Calculated properties

low-density a-InGaZnO4 (ρ = 5.53 g/cm³), H atom (neighbours Zn at 1.71 Å (which has 4 O), In at 1.89 Å (5 O); nearest O at 2.46 and 2.55 Å) at interstitial H (charge -1; as H on metal; nearest metals Zn at 1.7 Å, In at 1.9 Å, Zn at 2.9 Å, In at 2.9 Å and In at 3.4 Å)
functional: LAK on r2SCAN geometries
remark: such values missed their lab check, which had only other elements; a learned potential made the glass; usually not the lowest form at this charge
quadrupole coupling C_Q of ²H: 0.045 MHz
field-gradient asymmetry η: 0.72